Calculated properties

| Formula | Symmetry | Theory | Result |
|---|---|---|---|
| Sc8As3Te4Se | R-3m, no. 166 | DFT (r2SCAN) | electrons per atom (filled shells, Te 5s) 1.7; band centre from the Fermi level (filled shells, Te 5s) -12.44 eV; electrons per atom (filled shells, Te 5p) 4.7; band centre from the Fermi level (filled shells, Te 5p) -4.04 eV; electrons per atom (filled shells, Se 4p) 4.7; band centre from the Fermi level (filled shells, Se 4p) -5.16 eV |
| Ca2CrWO6 | P-1, no. 2 | r2SCAN+U | electron density of states mass 2.0 m_e; effective density of conduction states at 300 K 7.3e+19 per cm³; distance to the next conduction band of its spin 0.24 eV; hole mass 3.8 m_e; hole density of states mass 6.1 m_e; effective density of valence states at 300 K 3.8e+20 per cm³ |
| K2Bi2SeS3 | P1, no. 1 | r2SCAN+rVV10 | energy above hull 57 meV/atom; cohesive energy 3.25 eV/atom; density 4.67 g/cm³; formation energy with spin-orbit coupling -0.822 eV/atom |
| CrNi12Ge3 | P4/mmm | DFT (r2SCAN) | electrons per atom (filled shells, Cr 3d) 5.1; band centre from the Fermi level (filled shells, Cr 3d) -2.55 eV; electrons per atom (filled shells, Ni 3d) 8.9; band centre from the Fermi level (filled shells, Ni 3d) -2.05 eV; electrons per atom (filled shells, Ge 4s) 1.5; band centre from the Fermi level (filled shells, Ge 4s) -9.89 eV |
| Zr5Sn3B | P63/mcm, no. 193 | DFT (r2SCAN) | electrons per atom (filled shells, B 2p) 2.4; band centre from the Fermi level (filled shells, B 2p) -2.24 eV |
| Ba4Zn3 | I4/mmm, no. 139 | r2SCAN+rVV10 | states at the Fermi level 0.66 per eV per atom |
| WNi4Pt4 | I4/mmm, no. 139 | DFT (r2SCAN) | electrons per atom (filled shells, W 5d) 4.8; band centre from the Fermi level (filled shells, W 5d) -4.02 eV; electrons per atom (filled shells, Ni 3d) 8.8; band centre from the Fermi level (filled shells, Ni 3d) -1.88 eV; electrons per atom (filled shells, Pt 5d) 8.9; band centre from the Fermi level (filled shells, Pt 5d) -4.13 eV |
| C14H10O4 | P2/c, no. 13 | r2SCAN+rVV10 | mean electron mass 1.40 electron masses |